Calculated properties

LaCl3 (P-3), Br substituting for Cl, 1 in 18 by DFT (PBE) => unit-cell parameter a 7.657 angstrom, cell parameter along the c axis 4.386 angstrom, average distance from the dopant site to its 11 nearest neighbors 3.393 angstrom, volume change per atom 0.975 %
KNi2Se2 (I4/mmm) by AM05 => density of states within about 0.4 eV of the Fermi energy 1.128 states/eV per atom